First-principles data

Within SOGGA, rhombohedral NiCsS2 (space group R-3m) is found to have a density of states N(E) averaged over approximately EF ± 0.4 eV of 0.653 states/eV per atom, a spin polarization near EF of 45.02 % and a largest local spin magnetic moment μ_spin of 0.610 Bohr magnetons. Within HSE03, orthorhombic GaHg3Ba4 (space group Pmm2) is found to have a density of states N(E) averaged over approximately EF ± 0.4 eV of 0.827 states/eV per atom. Within r2SCAN, tetragonal Mn2HfAsP (space group P4/mmm) (SL with (m, n) = (1, 1)) is found to have a density of states N(E) averaged over approximately EF ± 0.4 eV of 0.751 states/eV per atom. rhombohedral Lu2SbBi (space group R-3m) was studied in LDA, where its density of states N(E) averaged over approximately EF ± 0.4 eV equals 0.172 states/eV per atom.